Simulation summary

Task: estimate the r2SCAN, of the electrons alone, at long wavelengths result for PbF2 (P-3m1).
Answer: refractive index anisotropy (Δn) 0.105 and refractive index (RI) 1.855
Experimentally, PbF2 (CaF2 type, Fm-3m) has a refractive index of 1.767 (at 589 nm).

Q: What does HSE06 give for RbBeSb (C2/m)?
A: The computed smallest direct gap is 1.42 eV, the ρ is 3.77 g/cm3 and the E_hull (compound itself excluded from the hull) is 29 meV per atom.

Task: estimate the HSE06 result for KSeO2F (P21/m).
Answer: computed smallest direct gap 4.90 eV

Task: estimate the r²SCAN result for La2YbTh2 (R-3m).
Answer: formation energy 0.05 eV atom⁻¹

Task: estimate the PBE result for Mg2Zr2S5 (P-3m1).
Answer: formation energy -1.44 eV atom⁻¹

Q: What does r²SCAN give for Rb2OsRe2O12 (I4_1/a) (remark: without LO-TO splitting)?
A: The ω_max(Γ) is 1024 cm-1.

Task: estimate the r²SCAN result for Pt5Ga3 (Cmmm).
Answer: solar-weighted absorptance of a planar surface 44 %, plasmonic figure of merit −ε′/ε″ at 633 nm 0.00, power reflection coefficient at 633 nm 49 %, visible light transmission (VLT) at 10 nm film thickness 21 %, reflectance difference between polarizations at 633 nm 4 points and principal plasma energy ratio ħω_p,mid/ħω_p,max 0.85

Task: estimate the HSE06 result for BaCuTeF (P4/nmm).
Answer: computed electronic band gap 1.90 eV
In the lab, it shows a band gap of 2.3 eV (P4/nmm, 298 K, bulk).